DFT results

[r²SCAN+rVV10] chlorine-passivated Si(100)-2×1 surface with one chlorine atom on each dimer atom, etch step FNO(g) → F (held as an anion, near the surface but with no covalent bond to it) + NO (near the surface, with no covalent bond to it), with none of the surface's bonds parted, where the NO is held as a cation (the first reaction of FNO near the Si-Si back bond of (*Si)2(*SiCl)SiCl), 1.18 nm² cell: Δμ_z per cell (surface with adsorbed products − initial surface, z pointing out of the surface) = 0.45 e Å
[DD-r²SCAN] θ-Al2O3 (C2/m), Hf on Al's site, on the Al site with 6 O neighbours at a mean 1.93 Å, net spin 1 μB at charge 0 and 0 μB at charge -1 (remark: such values missed their lab check): luminescence band width at 0 K for capture of a hole by the defect with charge -1 = 0.75 eV
[LAK on r²SCAN geometries] Si-doped α-Ga₂O₃ (space group R-3c), 1.56% Si on the Ga sublattice, 6.5×10²⁰ cm⁻³, periodic array of neutral dopants, at the undoped r2SCAN lattice, no spin-orbit coupling (remark: not checked against measurements): folding-corrected band slope dE/dk at the Fermi surface relative to the undoped band's = 1, Bloch character of the unfolded band at the Fermi energy = 99 %, Si band character at E_F = 0.5 %, band weight on replaced host atom (undoped, at FS) = 0.9 %
[optB88-vdW//rev-vdW-DF2] CH₃CH₂OH* → CH₃CHOH* + H* on Mo(110) precovered with 4.5 N(CH₃)₂/nm², 1.12 nm² cell (remark: the same calculation in rev-vdW-DF2 missed its lab check on clean surfaces' barriers; the layer rearranges into a higher form than its reference, and a lower one may exist): forward barrier E_a,fwd, referenced to the adsorbed reactant = 0.88 eV, reverse barrier referenced to the products adsorbed separately = 1.00 eV, saddle-point energy with respect to the gaseous reactant = 0.42 eV
[DFT-PBEsol] B diffusing along the Ir(111)/TiN(111) CSL interface (N termination), matched at 16:13 surface cells, rotated by 13.9°, TiN strained by 0.8% and 0.8% (remark: the same calculation in r2SCAN missed its lab check; an idealized interface): Arrhenius activation energy for diffusion along [-101], including any point-defect formation term = 1.47 eV, Arrhenius activation energy for diffusion along [1-21], including any point-defect formation term = 1.47 eV, change in diffusion activation energy from bulk to boundary (direction of lowest activation energy) = -1.03 eV, ΔQ + E_seg for the direction of lowest activation energy, with ΔQ = Q_gb − Q_bulk = -2.56 eV
[DFT-r2SCAN] a-GaZnO (Ga:Zn = 5:1), Ga atom (bonded to 4 O; 2.37 Å from the defect) at two interstitial H from a split H2 (charge 0; as one H on metal and a hydroxyl; the metals nearest to either H are Ga at 1.6 Å, Ga at 2.4 Å, Ga at 2.5 Å, Zn at 2.8 Å and Ga at 3.0 Å) (remark: not checked against measurements; a learned potential made the glass; with the core hole its sign may differ): Ga 1s binding energy shift without final-state effects, relative to the Ga average in the defect-free film = 0.29 eV, initial-state ΔBE(Ga 1s) vs. the same atom without the defect = 0.72 eV
[LAK on r²SCAN geometries] amorphous InGaZnO_x (In/Ga/Zn molar ratio 2/1/2), O atom (bonded to 1 Ga and 3 Zn; 2.74 Å from the defect) at an O vacancy (charge 0; the missing O was bonded to 1 In, 1 Ga and 1 Zn; nearest metals Ga at 1.7 Å, Zn at 1.8 Å, Zn at 2.6 Å, In at 2.9 Å and Ga at 3.7 Å) (remark: such values missed their lab check; a learned potential made the glass): C_Q(¹⁷O) = -3.78 MHz
[r²SCAN+rVV10] Q³ α-cristobalite SiO₂(101) surface (4.9 SiOH nm⁻²), gain peak (mostly the antisymmetric deformation of CH3 bonded to C) in the infrared difference spectrum (after less before, reacting groups only, field normal to the surface, 20 cm-1 line width) of the step O-H* + Ru(EtCp)(dmpd) → O-Ru(dmpd)* + EtCpH (dmpd = 2,4-dimethylpentadienyl), 1.6 nm² cell (remark: not checked against measurements; the product may have lower forms): IR band strength gained per cell, quoted for a single line with the same peak height = 9.0 km/mol
[DFT-r2SCAN] AlP (F-43m), Cd on Al's site at the Al core of the 30° Shockley partial, Burgers vector 1/6⟨112⟩, line along ⟨110⟩, glide plane (111), core structure: glide set, with its core atoms paired along the line, one defect per 15.5 Å of line (remark: this method missed its lab check in Si; includes the potential of a charged line, which depends on the cell): dislocation binding energy (positive = attractive), E_F at 55% of the gap above the VBM, charge +1 at the core and -1 in the bulk = 1.11 eV, defect–dislocation binding energy for q = +1, positive for attraction = 3.03 eV, defect–dislocation binding energy for q = -1, positive for attraction = 0.16 eV
[LAK ΔSCF on r²SCAN geometries] orthorhombic Hf0.5Zr0.5O2 between TiN(111) electrodes with 5.6 more O per nm², O atom (bonded to 2 Hf at 2.01 to 2.63 Å, 1 Zr at 2.13 Å and 1 La at 2.26 Å; bonded to the added La; 4.0 Å into the orthorhombic Hf0.5Zr0.5O2 from the electrode's outer plane that the polarization points away from) at La on Zr's site (2.9 Å into the orthorhombic Hf0.5Zr0.5O2 from the electrode's outer plane that the polarization points away from) in a stack (remark: atoms' shifts narrowly missed their lab check; one small model of the interface; the oxide has a head-to-head domain wall; the shift's zero is unsure by a few tenths of an eV): O 1s BE shift with respect to the mean pristine orthorhombic Hf₀.₅Zr₀.₅O₂ line between 3 and 5.5 Å from the metal = -0.65 eV
[DFT-HSE06] GaAs, nearest-neighbor Hᵢ–Se_As pair, charge +1, spin 1/2, about C3v symmetry, nucleus: As with 4 Ga at 2.42 to 2.46 Å, 3.63 Å from the atom with the most spin, mean of 3 alike (remark: this charge is never the stable one): ⁷⁵As nuclear quadrupole coupling constant = 13.9 MHz, EFG asymmetry parameter η = 0.87, Voronoi spin population of the atom = 0.009 electrons, s contribution to the site's PAW-sphere spin magnetisation = 0.001 electrons, p-orbital spin population in the atom's PAW sphere = 0.002 electrons, d-orbital spin population in the atom's PAW sphere = 0.001 electrons
[r²SCAN molecular dynamics] initially bare Cu(111), then modified (added S: 1.5 per nm²), recoil ejection of CuS from the surface, kick along the outward normal to the group CuS as a whole with ligands that it shared with its neighbours, which has 9 Cu-Cu and 2 S-Cu bonds to the surface and whose Cu lies 1.60 Å below the highest atom, 0.66 nm² cell at 0 K, one trajectory after a recoil of 9.019 eV: max atomic displacement (slab atoms, at the time of CuS escape) = 0.22 angstrom
[DD-PBE0] interstitial H in amorphous In-Mg oxide (In:Mg = 5:1), 145-atom sample no. 1, Fermi level at the conduction band minimum, against ½H2 (remark: a learned potential made the glass; the activation energy is too high, to judge by measurements on In-Ga-Zn oxides): sum of the lowest formation energy and the long-range migration barrier, charge +1 = 0.21 eV
[ωB97M-V/SMD//B3LYP-D4] intermediate in the aqueous cleavage of the Ge-Ge bond of GeH-Ge at a corner of a ten-atom cage cut from germanium and capped with H, as on a (111) face (a cluster model of germanium) by water, 3 further explicit waters, in pure water, direct path with no adduct; at this point: with the bond broken and a new group on the center: WBI(Ge–Ge_leaving) = 0.15, intrinsic atomic orbital partial charge on the central germanium atom = 0.39 e, partial charge on the leaving germanium from intrinsic atomic orbital analysis = -0.15 e, Ge–O Wiberg index for the newly created bond = 0.28
[DFT-HSE06] O vacancy in the vicinity of the a-SiO₂/a-La₂O₃ interface, 1.5 Å into the amorphous SiO2 from interface 2, at a site bonded to 1 La + 2 Si (remark: one site in one model): M_tot (spin) for charge state +1 = 1 Bohr magnetons, min. Si-La distance across vacancy (charge state +1) = 3.31 angstrom, largest local magnetic moment by Hirshfeld analysis, on Si, charge state +1 = 0.59 Bohr magnetons
[r²SCAN molecular dynamics] HfO₂(-111) (monoclinic, fluorinated, 18.3 F/nm²), one impact of a neutral 25 eV Xe atom, incident along the normal, aimed at a point 0.1 Å from the highest Hf atom, on a line that passes 0.54 Å from F 1.8 Å above the top and 0.10 Å from Hf at the top, slab at 0 K, depths below the host's highest atom, negative above it (remark: one trajectory, not a mean): distance from the projectile to the nearest atom at 1.3 fs = 3.61 angstrom, distance from the projectile to the nearest atom at 11.6 fs = 3.00 angstrom, distance from the projectile to the nearest atom at 22.3 fs = 2.39 angstrom, distance from the projectile to the nearest atom at 33.2 fs = 1.99 angstrom, distance from the projectile to the nearest atom at 47.1 fs = 2.23 angstrom, distance from the projectile to the nearest atom at 63.7 fs = 2.36 angstrom
[DD-r²SCAN] MgO, C_O, net spin 3 μB at charge +1 and 2 μB at charge 0 (remark: the carrier changes its orbital on the way; from an extrapolated curve; such barriers missed their lab check, and real ones can be far lower): electron capture barrier E_b (classical, CCD, initial charge state q = +1) = 2.49 eV
[r²SCAN+rVV10] polar orthorhombic HfO₂ (space group Pca2_1) with 3.12% of the cations replaced by Sc and 3.12% by P, stress-free, one quasi-random Hf30ScPO64 cell, uniform polarization reversal through the tetragonal structure (remark: the tetragonal structure is distorted): transition-state volume per cation = 33.26 Å3, computed band-gap energy (at the transition state) = 4.34 eV
[HSE06 on r²SCAN geometries] a-GaZnO (Ga:Zn = 1:1), O atom (bonded to 1 Ga and 2 Zn; to 2 Ga and 1 Zn without the defect; 3.76 Å from the defect) at interstitial H (charge -1; as a hydroxyl; nearest metals Ga at 2.4 Å, Ga at 2.6 Å, Zn at 2.7 Å, Ga at 2.8 Å and Ga at 2.8 Å) (remark: such values missed their lab check; a learned potential made the glass; metals trap two of the electrons): C_Q(¹⁷O) = 4.97 MHz
[harmonic transition-state theory on r²SCAN+rVV10//rev-vdW-DF2] reaction Si(CH₃)(CHCH₂)* → SiCHCH₂* + CH₃* on Al/Cu-terminated θ-CuAl₂(101) (remark: the same calculation in rev-vdW-DF2 missed its lab check on barriers): base-10 logarithm of the per-site reverse rate constant in s⁻¹ at 300 °C and unit coverages = 1.1
[r²SCAN+rVV10] (Y, Al) co-substituted perovskite BaTiO₃ (3 Y on Ba sites and 3 Al on Ti sites per 8 formula units), one quasi-random cell, stress-free, space group P1, pseudocubic axes a ≤ b ≤ c (remark: not checked against measurements): lattice parameter a = 3.877 angstrom, lattice parameter b = 3.892 angstrom, lattice constant c = 3.904 angstrom, formula unit volume V_fu = 58.91 Å3
[r²SCAN+rVV10] vacancy of Mo beside O on Te's site in free-standing monolayer 2H-MoTe2 (remark: a lower bound, as the guest's own compounds aren't counted; not checked against measurements): E^f(q = 0) at the Mo-rich limit, O chemical potential set by gaseous O₂ = 1.38 eV, E^f(q = 0) at the Te-rich limit, O chemical potential set by gaseous O₂ = 1.05 eV
[DFT-HSE06] a Ge vacancy near the interface of SiO2 on relaxed Si0.25Ge0.75(001), 9.0 Å into the Si0.25Ge0.75 from interface 2, at a site bonded to 3 Ge + 1 Si (remark: one site in one model; a nearby site is lower; a lower state of another sort isn't counted; this method missed its lab check): optical (vertical) defect level for charge 0 → -1, referenced to the valence band edge of Si₀.₂₅Ge₀.₇₅ = 0.33 eV, structural relaxation energy after vertical charging, q = 0 to q = -1 = 0.16 eV, optical (vertical) defect level for charge -1 → 0, referenced to the valence band edge of Si₀.₂₅Ge₀.₇₅ = 0.04 eV, structural relaxation energy after vertical charging, q = -1 to q = 0 = 0.12 eV, mass-weighted distortion ΔQ (0/-1) = 5.5 amu^½ Å
[optB88-vdW//rev-vdW-DF2] CH₃C(CH₃)NH adsorbate on NiAl(100), Al-terminated (remark: the same calculation in rev-vdW-DF2 missed its lab check on binding energies): ΔG_ads (harmonic approximation, 200 °C, 10 Pa) = -1.15 eV, ΔG_ads (harmonic approximation, 300 °C, 10 Pa) = -0.86 eV, ΔG_ads (harmonic approximation, 400 °C, 10 Pa) = -0.57 eV